Calculated properties

1. (101) surface of α-cristobalite SiO2 with 4.9 Q³ silanols per nm², reaction O-SiHCl2* + H → O-SiHCl* + HCl (ligand's removal by a hydrogen atom; following O-H* + SiHCl3 → O-SiHCl2* + HCl; the grafted Si is bonded to one O of the surface), 1.63 nm² cell: transition-state theory on rev-vdW-DF2//r²SCAN+rVV10 (remark: not checked against measurements) log10(r/s⁻¹) per free site from the gas at 1 Torr and 100 °C 0.0, log10(r/s⁻¹) per free site from the gas at 1 Torr and 200 °C 1.2, log10(r/s⁻¹) per free site from the gas at 1 Torr and 300 °C 2.0, log10(r/s⁻¹) per free site from the gas at 1 Torr and 400 °C 2.5
2. otherwise H-saturated Si(110), reaction GeH4(g) → GeH3* + H* (dissociative adsorption) at two top atoms that surface each other across a trough (bare Si and bare Si), 1.25 nm² cell: transition-state theory on r²SCAN+rVV10 (remark: this method missed its lab check on barriers; a barrierless path may exist; the saddle may be that of another motion) log10(rate/s⁻¹) per free site from the gas at 1 Torr, 400 °C 2.7, log10(rate/s⁻¹) per free site from the gas at 1 Torr, 600 °C 2.8, log10(rate/s⁻¹) per free site from the gas at 1 Torr, 800 °C 2.8, log10(rate/s⁻¹) per free site from the gas at 1 Torr, 1000 °C 2.9